DFT results

| Formula | Symmetry | System | Method | Remark | Result |
|---|---|---|---|---|---|
| Cd₃ZnS₂Te₂ | P3m1 | neutral Zn vacancy (V_Zn), 32-atom cell, chemical potentials of the pure elements | PET-OMat-S (machine-learned potential) | - | formation energy 2.45 eV |
| MgCuSb | P6₃mc | (101̄0) facet, d_slab = 3.7 Å | DFT-PBEsol | - | specific surface energy 0.88 J/m^2 |
| Rb2CdO2 | Pbcn | (001) surface, 9.4 Å film | hybrid DFT (HSE06) | - | calculated energy gap 2.43 eV |
| Hf₅CuPb₃ | P6₃/mcm | - | HISS | - | density of states within about 0.4 eV of the Fermi energy 0.582 states/eV per atom |
| ordered Hg₀.₂₅Zn₀.₇₅S | R3m | neutral Zn vacancy (V_Zn) (site 6 of 6), 48 atoms per supercell | DFT (LDA) | - | largest atomic spin magnetic moment 0.016 μ_B |
| MgPd₂ | Pnma | (001) facet, d_slab = 8.1 Å | MGGAC | - | density of states within about 0.2 eV of the Fermi energy 0.437 states/eV per atom |
| MnFeSi₂ | P2₁ | (100) facet, d_slab = 4.4 Å | hybrid DFT (HSE06) | doubtful | vacuum work function 4.17 eV |
| SrNiSiN | P4/nmm | As replacing N (As_N), sublattice concentration 1/8 | DFT (LDA) | doubtful: it includes the strain energy of another functional's geometry | energy of substitution 2.74 eV |
| VW₂TaS₈ | P3m1 | neutral W vacancy (Vac_W) (site 1 of 2), 36 atoms per supercell | DFT-PBEsol | doubtful | total magnetization of the cell 2.676 μ_B |
| ZrPdSn | P63/mmc | (11-20) surface, 9.3 Å film | DFT-PBEsol | - | vacuum work function 4.46 eV |
| RuNi4Al5 | C2/m | - | DFT-PBEsol | - | incompressibility 181 GPa |
| Ba₃SiS₃O₂ | Cmm2 | - | DFT-PBEsol | - | average volume per atom 25.1 Å³/atom |
| Zr₂BTe | P6₃/mmc | neutral B vacancy (V_B), 32-atom cell, chemical potentials of the pure elements | DFT (LDA) | doubtful: it includes the strain energy of another functional's geometry | formation energy 2.06 eV |
| NaZnAsO₄ | I4̄ | (100) facet, d_slab = 12.8 Å | hybrid DFT (HSE06) | - | calculated energy gap 4.40 eV |
| Mg₁₃Ag₂ | P1̄ | Cu replacing Ag (Cu_Ag), sublattice concentration 1/6 | DFT (r2SCAN) | - | density of states within about 0.4 eV of the Fermi energy 0.334 states/eV per atom |
| Nb3Cu2 | I4/mmm | - | AM05 | - | density of states within about 0.4 eV of the Fermi energy 0.629 states/eV per atom |
| TaV2N | C2/m | - | DFT-PBEsol | - | shortest nearest-neighbor distance 1.937 Å |
| La₂Ir₅Ni₅ | Pmmm | - | DFT (r2SCAN) | - | density of states within about 0.4 eV of the Fermi energy 0.889 states/eV per atom |
| In₆P₄SbAs | C222 | - | GFN1-xTB (tight binding) | - | polycrystalline shear modulus in the Voigt-Reuss-Hill approximation 15.26 GPa; aggregate Young's modulus Y (VRH) 42.27 GPa; highest Γ-point phonon frequency of the simulation cell 339.8 cm^-1; Poisson's ratio (Hill) 0.385; empirically estimated Vickers hardness 2.304 GPa; speed of sound (longitudinal, polycrystalline) 4.040 km/s |
| Au2GeBi2 | P-1 | (010) surface, 6.0 Å film | hybrid DFT (HSE06) | doubtful | density of states within about 0.2 eV of the Fermi energy 0.403 states/eV per atom |
| Zr₆InC | R3̄ | - | PET-OMAD-S (machine-learned potential) | - | heat of formation -0.34 eV atom⁻¹ |
| InGa₃N₂As₂ | Pm | neutral As interstitial (Asᵢ), 32-atom cell, chemical potentials of the pure elements | PET-OMat-S (machine-learned potential) | - | formation energy 1.24 eV |
| MnNi5Sb | P4/mmm | neutral Sb-on-Ni antisite (12-fold site), 28-atom cell, from the pure elements | PET-OMat-S (machine-learned potential) | - | formation energy 0.56 eV |
| Sr₂Au₂Al | Fdd2 | (100) facet, d_slab = 8.1 Å | DFT-PBEsol | - | specific surface energy 0.76 J/m^2 |
| Sr₃Ti₂RuO₉ | Cmmm | vanadium replacing Ti, sublattice concentration 1/4 | MS1 | doubtful | density of states within about 0.4 eV of the Fermi energy 0.121 states/eV per atom; spin polarization P close to the Fermi level -57.05 %; total magnetization of the cell 3 μ_B; largest atomic spin magnetic moment 1.266 μ_B |
| La₂Pd₂In | P4/mbm | (100) facet, d_slab = 7.8 Å | DFT (r2SCAN) | doubtful | density of states within about 0.2 eV of the Fermi energy 0.671 states/eV per atom |
| Zr₄NiS₈ | C2/m | neutral C interstitial (Cᵢ), 26-atom cell, chemical potentials of the pure elements | r2SCAN+rVV10 | - | formation energy 5.13 eV |
| ScSeCl | - | 2D sheet | hybrid DFT (HSE06) | - | conduction band minimum below the vacuum level 4.22 eV |
| BiSb₃O₂S₄ | Cm | - | DFT-PBEsol | - | heat of formation -0.61 eV atom⁻¹ |
| ordered Mg₀.₅Zn₀.₅S | Pmc2₁ | - | PET-OMAD-S+D3(BJ) (machine-learned potential) | - | heat of formation -1.17 eV atom⁻¹ |
| PuGa2 | Fd-3m | - | DFT (LDA) | - | magnetic moment per atom 1.81 μB per atom |
| Sr8PtBi5 | I-4 | neutral Sr vacancy (9-fold site), 28-atom cell, from the pure elements | hybrid DFT (HSE06) | doubtful: it includes the strain energy of another functional's geometry | formation energy 2.32 eV |